Simulation summary

| formula | space group | system | theory | remark | result |
|---|---|---|---|---|---|
| gaseous TaMe3 | - | name: trimethyltantalum | ωB97X-D3(BJ) | a ground state's spin is unsure | Ta–C distance (center to ligand) 2.122 Å; smallest C–Ta–C bond angle 115 degrees; maximum C-Ta-C angle 121 degrees |
| gaseous TaMeCl2⁻ | - | doublet, anion of: dichloro(methyl)tantalum | ωB97X-D3(BJ) | a ground state's spin is unsure | Ta–C distance 2.161 Å; minimum Ta–Cl distance between central atom and ligand 2.335 Å; longest center-to-ligand Ta–Cl distance 2.383 Å; θ_min(C–Ta–Cl) 92 degrees; widest C–Ta–Cl angle 126 degrees; angle Cl-Ta-Cl 142 degrees |
| gaseous Ta(vinyl)Cl4⁻ | - | doublet, anion of: tetrachloro(vinyl)tantalum | ωB97X-D3(BJ) | - | Ta–C distance (center to ligand) 2.120 Å; minimum Ta–Cl distance between central atom and ligand 2.344 Å; longest center-to-ligand Ta–Cl distance 2.417 Å; θ_min(C–Ta–Cl) 88 degrees; widest C–Ta–Cl angle 114 degrees; smallest Cl–Ta–Cl bond angle 89 degrees |
| association complex formed by Ta(CH₃)₃Cl₂ and BH₃ in the gas phase before they exchange ligands to yield TaH(CH₃)₂Cl₂ and BH₂CH₃ | - | spin-zero state | ωB97X-D3(BJ) | - | r_Ta–C (bond cleaved in the reaction) 2.15 Å; tantalum-carbon bond order from Mayer analysis for the bond that the reaction breaks 1.14; r_B–H (bond cleaved in the reaction) 1.26 Å; boron-hydrogen bond order from Mayer analysis for the bond that the reaction breaks 0.62; Ta–H distance (bond formed in the reaction) 1.99 Å; tantalum-hydrogen bond order from Mayer analysis for the bond that the reaction forms 0.31 |
| gaseous Ta(vinyl)Cl4 | - | name: tetrachloro(vinyl)tantalum | ωB97X-D3(BJ) | - | Ta–C distance (center to ligand) 2.120 Å; minimum Ta–Cl distance between central atom and ligand 2.280 Å; longest center-to-ligand Ta–Cl distance 2.314 Å; θ_min(C–Ta–Cl) 85 degrees; widest C–Ta–Cl angle 118 degrees; smallest Cl–Ta–Cl bond angle 91 degrees |
| transition state for the gas-phase silylation reaction Ta(CH₃)₃Cl₂ + SiH₄ → Ta(SiH₃)(CH₃)₂Cl₂ + CH₄ | - | singlet pathway | ωB97X-D3(BJ) | - | bond-breaking Ta···C distance 2.38 Å; Mayer bond index of the breaking Ta···C bond 0.71; bond-breaking H···Si distance 1.75 Å; Mayer bond index of the breaking H···Si bond 0.36; distance between the Ta and Si atoms of the bond being made 2.65 Å; Mayer bond order (MBO) of the Ta–Si bond being formed 0.66 |
| gaseous TaMe2⁺ | - | triplet, cation of: dimethyltantalum | ωB97X-D3(BJ) | - | Ta–C distance (center to ligand) 2.068 Å; angle C-Ta-C 113 degrees |
| cubic copper | Fm3̄m, #225 | substitutional-interstitial Ta-C pair (Ta on the Cu site), 108 atoms in the defect-free supercell | DFT (r2SCAN) | - | distance between the tantalum and carbon atoms in the most energetically favorable arrangement found 1.98 Å |
| gaseous Ta(iPr)F4 | - | - | PBE0-D3(BJ) | - | Ta-L bond length (L bound through C) 2.131 Å; shortest Ta–F bond distance between the central atom and a ligand 1.857 Å; longest center-to-ligand Ta-F distance 1.879 Å; IAO net atomic charge on the central tantalum atom 2.07 e; atoms-in-molecules (AIM) charge of the central Ta atom 2.99 e |
| gaseous TaMe4⁺ | - | singlet, cation of: tetramethyltantalum | ωB97X-D3(BJ) | - | Ta–C distance (center to ligand) 2.084 Å; smallest C–Ta–C bond angle 109 degrees; maximum C-Ta-C angle 110 degrees |
| homogeneous gas reaction in which Ta(CH₃)₃Cl₂ and Al(CH₃)₃ swap ligands to yield Ta(CH₃)₄Cl and Al(CH₃)₂Cl | - | - | ωB97X-D3(BJ) | - | length of the new tantalum–carbon bond in the first reaction product 2.15 Å; MBO of the newly formed Ta–C bond in product 1 1.10; q_Hirshfeld(Ta) in product 1 0.72 e; length of the newly formed Al–Cl bond in the second product 2.11 Å; MBO of the newly formed Al–Cl bond in product 2 1.14; Hirshfeld (stockholder) charge on the second product's Al atom 0.58 e |
| gaseous TaEtCl2 | - | name: dichloro(ethyl)tantalum | ωB97X-D3(BJ) | a ground state's spin is unsure | Ta–C distance (center to ligand) 2.137 Å; Ta–Cl distance (center to ligand) 2.292 Å; θ_min(C–Ta–Cl) 105 degrees; widest C–Ta–Cl angle 112 degrees; angle Cl-Ta-Cl 142 degrees |